Simulation summary

At the DFT (r2SCAN) level, lithium niobate-type ZnGeO3 shows a density ρ of 6.516 g/cc, a nearest-neighbor distance averaged over all atoms of 1.892 Å, a lattice parameter a of 5.016 Å, a lattice parameter c of 13.05 Å and a mean distance d_avg of the 6 nearest atoms from the Ge site of 1.911 Å. According to DFT (r2SCAN), InAsO4 in Cmcm has a density ρ of 5.360 g/cc, a nearest-neighbor distance averaged over all atoms of 1.753 Å, a lattice parameter a of 5.587 Å, a lattice parameter b of 8.201 Å and a lattice parameter c of 6.862 Å. At the HSE06+D3 level, Ag2HfBr6 in P-31m shows a density ρ of 5.334 g/cc, a nearest-neighbor distance averaged over all atoms of 2.677 Å, a lattice parameter a of 6.986 Å, a lattice parameter c of 6.435 Å and an avg. distance from Br to its 3 NNs of 2.800 Å. At the DFT (r2SCAN) level, Sc2Au2CuAg in I4/mmm shows a density ρ of 10.34 g/cc, a nearest-neighbor distance averaged over all atoms of 2.834 Å, a lattice parameter a of 4.930 Å, a lattice parameter c of 17.32 Å, an avg. distance from Ag to its 10 NNs of 2.856 Å and an avg. distance from Cu to its 10 NNs of 2.850 Å.